LAK on r2SCAN geometries run on amorphous In-Ga-Zn oxide (In:Ga:Zn = 3:1:1), O atom (bonded to 4 In at 2.13 to 2.59 Å), defect-free, quenched sample 8 (remark: such values missed their lab check; a learned potential made the glass) finished: ¹⁷O quadrupole coupling C_Q (eQV_zz/h) = 3.98 MHz
DD-r2SCAN + one-dimensional multiphonon theory with HSE06 coupling run on alpha-quartz SiO2 (space group P3221), As on Si's site next to C on O's site, net spin 1 μB at charge 0 and 0 μB at charge -1 (remark: it has rearranged away from the named sites; depends on where the coupling is taken; such values missed their lab check badly, and real capture can be far faster) finished: electron capture cross section by direct multiphonon emission at 300 K for the defect in charge state 0 = 8.3e-23 cm²